Calculated properties

r2SCAN+rVV10 shifted to the HSE06 gap run on monoclinic BaZrS₃ [Cc] finished: principal index of refraction at λ = 589 nm with vibration direction 26° from c = 2.82, nb(589 nm) = 2.50, index of refraction at 16° to the a-axis for a wavelength of 589 nm = 2.84
r²SCAN run on orthorhombic LaMg₂Cu [Cmcm] finished: bulk elastic modulus = 49 GPa